Zr at the Σ5 (310)[001] symmetric tilt grain boundary in fcc Rh, one solute atom per 0.91 nm² by RPBE (remark: the same calculation in r2SCAN missed its lab check) => segregation energy from a substitutional site in bulk Rh (negative if bound) (most stable site) -0.81 eV